DFT results

Within HSE06 + Boltzmann transport with a constant relaxation time, TiIrGe (Pnma) (r2SCAN structure, axes b < a < c) (remark: the same calculation in r2SCAN missed its lab check on Hall coefficients for a constant mean free path) is found to have a 295 K ordinary Hall coeff. (low field, B along a, − for electrons, + for holes) of -0.879 ×10⁻¹⁰ m³/C, a normal Hall coefficient at 295 K (low field along b, negative for n-type conduction) of 1.05 ×10⁻¹⁰ m³/C, a 295 K low-field ordinary Hall coefficient (B along c, electrons negative, holes positive) of -1.19 ×10⁻¹⁰ m³/C and an orientationally averaged weak-field ordinary Hall coefficient at 295 K of -0.342 ×10⁻¹⁰ m³/C.
wurtzite-structure GaN with 8.33% of its cation sites occupied by La ((0001) film at +3% biaxial strain, one quasi-random Ga44La4N48 cell) was studied in DFT (r2SCAN) (remark: the same calculation in HSE06 missed its lab check), where its theoretical electronic band gap (counting any defect levels) equals 1.74 eV.
A tungsten-on-iridium substitution (WIr) in IrO2 (iridium(IV) oxide) (P4_2/mnm) (rich limits set by the pure elements or spontaneous vacancies, ignoring other compounds) was studied in DFT (r2SCAN) (remark: not checked against measurements), where its solution energy of W under Ir-rich conditions, relative to bulk W equals -3.58 eV and its solution energy of W under O-rich conditions, relative to bulk W equals -6.43 eV.
Within DFT (r2SCAN), nitrogen incorporated in place of oxygen in an amorphous In-Ga-O network (In-to-Ga ratio of 1 to 5) (charge -1, as a nitride ion, with N bonded to Ga at 1.91 Å, Ga at 1.92 Å, Ga at 1.92 Å, Ga at 1.99 Å) (remark: a learned potential made the glass) is found to have a harmonic frequency of the defect's highest localized mode with the host clamped of 680 cm-1 and a QTAIM charge of that N atom of -1.64 e.